{"formula": "reaction Cu(acac)2* → Cu(acac)* + acac* on Al-terminated θ-CuAl2(001) precovered with 1.1 acac per nm²", "case": "1.83 nm² cell, acac: acetylacetonate", "xc": "rev-vdW-DF2", "remark": "this method missed its lab check on clean surfaces' barriers; the barrier may be far too high, as the path may not begin at the reactant's lowest pose; the surface itself rearranges; the clean surface's value is doubtful; it binds differently on the clean surface", "energy of the transition state less that on the clean surface, both relative to the gas [eV]": 0.58}
{"formula": "decomposition of adsorbed Ru(CO)4 to adsorbed Ru(CO)3 and adsorbed CO on Ru(0001) with 7.9 preadsorbed O atoms per nm²", "case": "lateral cell area: 1.02 nm²", "xc": "rev-vdW-DF2", "remark": "this method missed its lab check on clean surfaces' barriers; the clean surface's value is doubtful", "energy of the transition state less that on the clean surface, both relative to the gas [eV]": 1.38}
{"formula": "MoF2* → MoF* + F* on Mo(110) already carrying 10.7 × 10¹⁴ C adatoms/cm²", "case": "lateral cell area: 1.12 nm²", "xc": "optB88-vdW//rev-vdW-DF2", "remark": "the same calculation in rev-vdW-DF2 missed its lab check on clean surfaces' barriers; the layer has a lower arrangement that the search missed; the surface itself rearranges; the layer rearranges into a higher form than its reference, and a lower one may exist; may include a further rebuilding of the surface; the saddle is mainly another motion than the bond's breaking", "energy of the transition state less that on the clean surface, both relative to the gas [eV]": -2.53}
{"formula": "N2H4(ads) → NH2NH(ads) + H(ads) on MeCp-covered Ir(111) (1.9 MeCp/nm²)", "case": "lateral cell area: 1.61 nm²", "xc": "optB88-vdW//rev-vdW-DF2", "remark": "the same calculation in rev-vdW-DF2 missed its lab check on clean surfaces' barriers; the clean surface's cell may differ in width", "energy of the transition state less that on the clean surface, both relative to the gas [eV]": 0.47}
{"formula": "the reaction H2O* → OH* + H* on Si-terminated tetragonal MoSi2(112) precovered with 14.5 O per nm²", "case": "1.24 nm² cell", "xc": "RPBE//rev-vdW-DF2", "remark": "the layer has a lower arrangement that the search missed; the barrier may be too high, as the path starts above the reactants' lowest state; the surface itself rearranges; the layer rearranges into a higher form than its reference, and a lower one may exist; may include a further rebuilding of the surface", "energy of the transition state less that on the clean surface, both relative to the gas [eV]": 0.37}
{"formula": "*NH3 → *NH2 + *H on NH*-precovered Rh(111), 7.9 NH* nm⁻²", "case": "lateral cell area: 1.01 nm²", "xc": "r²SCAN+rVV10//rev-vdW-DF2", "remark": "the same calculation in rev-vdW-DF2 missed its lab check on clean surfaces' barriers; the layer rearranges into a higher form than its reference, and a lower one may exist; the slab's lower magnetic state isn't used; it binds differently on the clean surface", "energy of the transition state less that on the clean surface, both relative to the gas [eV]": 0.66}
{"formula": "reaction NiCl* → Ni* + Cl* on Al/Ni-terminated NiAl(110) precovered with 6.4 CH per nm²", "case": "lateral cell area: 0.94 nm²", "xc": "RPBE//rev-vdW-DF2", "remark": "the layer has a lower arrangement that the search missed; counts from the reactant's rearranged layer", "energy of the transition state less that on the clean surface, both relative to the gas [eV]": -0.21}
{"formula": "the reaction NiCp2* → Ni(Cp)* + (Cp)* on Ni/Si-terminated NiSi(111) precovered with 1.9 (Cp) per nm²", "case": "1.54 nm² cell", "xc": "RPBE//rev-vdW-DF2", "remark": "DFT didn't follow the whole path; the clean surface's value is doubtful", "energy of the transition state less that on the clean surface, both relative to the gas [eV]": 0.84}